[r²SCAN] interstitial In near the a-Al2O3/a-InGa3Zn2O8 interface, 1.7 Å into the amorphous InGa3Zn2O8 from interface 1, bonded to 5 O at charge +3, bonded to 3 O + 1 Zn at charge +1, Fermi level at the VBM of amorphous InGa3Zn2O8, against tetragonal In (remark: one site in one model; not converged with the cell's size; not checked against measurements): formation energy (charge +2) = -2.37 eV
[binary-encounter-Bethe (BEB) theory on G0W0 levels//ωB97X-D3(BJ)] gaseous Al(SiMe3)Cl, name: chloro(trimethylsilyl)aluminium (remark: not checked against measurements): electron-impact ionization rate coefficient (Maxwellian electrons, kT = 2 eV) = 1e-15 m³/s, electron-impact ionization rate coefficient (Maxwellian electrons, kT = 3 eV) = 6.4e-15 m³/s, electron-impact ionization rate coefficient (Maxwellian electrons, kT = 5 eV) = 3.5e-14 m³/s, electron-impact ionization rate coefficient (Maxwellian electrons, kT = 10 eV) = 1.6e-13 m³/s
[LDA on r2SCAN+rVV10 geometries] shorted metal-ferroelectric-metal structure of Pca2_1 Hf0.5Zr0.5O2(001) with Ti-terminated TiN(111) as top and bottom electrodes, 8 cation planes thick, ordered alloy, rock-salt TiN strained to fit the film, abrupt single-domain model, polarization counted from cubic fluorite, with 1/2 O added and 1/2 H added for each outermost cation at its top interface, polarized away from the top interface (remark: the same calculation in HSE06 missed its lab check; the film became distorted at an interface): electron barrier (interface that the polarization points away from) = 0.65 eV, electron barrier (interface that the polarization points toward) = 0.27 eV, hole barrier (interface that the polarization points away from) = 3.31 eV, hole barrier (interface that the polarization points toward) = 3.69 eV
[r2SCAN+rVV10] bare (0001)-oriented cobalt surface, N atom (bonded to N and O, and to Co of the surface) of intact adsorbed N2O, surface coverage 1.19 nm⁻² (remark: at best metastable, as a reacted form is lower): bond length N-N = 1.30 Å, bond length N-O = 1.37 Å, bond length N-Co (to the surface) = 2.09 Å, height above the adsorbate-free surface's top heavy atom = 2.0 Å